Computed values

r²SCAN predicts that UMnSr2S5 (Cmc21) has an E_f of -1.9 eV atom⁻¹.
r²SCAN predicts that GaPdYCa (Amm2) has an E_f of -0.7 eV atom⁻¹.
r²SCAN gives Zr2ON2 (P1) an E_f of -2.3 eV atom⁻¹.
r2SCAN+rVV10 gives C7H14N4O3 (P-1) an E_f of -0.4 eV atom⁻¹.
r2SCAN+rVV10 predicts that Fr6OTe2 (P-3m1) has an E_f of -1.2 eV atom⁻¹.
r2SCAN+rVV10 predicts that Cs4KPu3Cl12 (Im-3m) has an E_f of -2.4 eV atom⁻¹.
r²SCAN predicts that TlH2PO4 (P21/c) has an E_f of -1.7 eV atom⁻¹.
r²SCAN predicts that IrThBC (P4/nmm) has an E_f of -0.7 eV atom⁻¹.
r2SCAN+rVV10 gives NpRb2O2Cl4 (C2/m) an E_f of -2.5 eV atom⁻¹.
r²SCAN gives Rh3La2Ge5 (Ibam) an E_f of -0.9 eV atom⁻¹.
r2SCAN+rVV10 gives GaTeSe2 (P1) an E_f of -0.3 eV atom⁻¹.
r2SCAN+rVV10 predicts that AgPd2Te6 (C2/m) has an E_f of -0.2 eV atom⁻¹.
r²SCAN gives Zn5MgBa12 (Immm) an E_f of -0.1 eV atom⁻¹.
r²SCAN predicts that GaPd2MgLa (I-4m2) has an E_f of -0.7 eV atom⁻¹.
r2SCAN+rVV10 gives Tl3K2Br5 (C2/m) an E_f of -1.3 eV atom⁻¹.
r²SCAN predicts that CaHfAu4 (P4/mmm) has an E_f of -0.6 eV atom⁻¹.
r²SCAN gives Zn2MgCa2 (Cmmm) an E_f of -0.2 eV atom⁻¹.
r2SCAN+rVV10 gives ZrHgK2I6 (R3) an E_f of -1.1 eV atom⁻¹.
r²SCAN gives TiPd4Pt (Cmmm) an E_f of -0.5 eV atom⁻¹.
r2SCAN+U predicts that CuCo3P4O16 (Pm) has an E_f of -1.8 eV atom⁻¹.
r2SCAN+U predicts that MgCoSn2V3P6O24 (P1) has an E_f of -2.4 eV atom⁻¹.
r²SCAN gives Au2NiSr6 (R-3) an E_f of -0.3 eV atom⁻¹.
r²SCAN predicts that RhCr3N (Pm-3m) has an E_f of -0.3 eV atom⁻¹.
r²SCAN gives Al4Cu2Pd (I4/mmm) an E_f of -0.4 eV atom⁻¹.
r²SCAN predicts that langbeinite-type Zr2Ba2Si3O12 has an E_f of -3.4 eV atom⁻¹.
r²SCAN predicts that Cu2Pt3Ti (Cmmm) has an E_f of -0.6 eV atom⁻¹.
r²SCAN predicts that Ga5Cs8H15 (Fd-3) has an E_f of -0.3 eV atom⁻¹.
r2SCAN+rVV10 predicts that C7H12N2O2 (P-1) has an E_f of -0.3 eV atom⁻¹.
r²SCAN gives Ga2VTi (P4/mmm) an E_f of -0.4 eV atom⁻¹.
r²SCAN gives TiZrZn4O8 (C2/m) an E_f of -2.4 eV atom⁻¹.
r²SCAN predicts that IrPTe (Pca21) has an E_f of -0.6 eV atom⁻¹.
r²SCAN predicts that Hf4CoGa3 (Pmm2) has an E_f of -0.5 eV atom⁻¹.